| Crystal | System | Functional | Mean length of the stretching bonds [Å] |
|---|---|---|---|
| hydroxylated (101) face of α-cristobalite SiO2 with 4.9 OH nm⁻² present as single silanols | band of the symmetric Si-C stretch of CH3 bonded to Si (mixed with the symmetric Si-O stretch of O bonded to two Si; one mode per cell) at the reacting site before the step O-SiMe3* + [AlMe2(OiPr)]2 → O-Al2Me3(OiPr)2* + SiMe4 (earlier: SiMe3(NMe2) binds at O-H and loses NMe2 as HNMe2), slab model with a cell area of 1.6 nm² | GGA-PBEsol | 1.864 |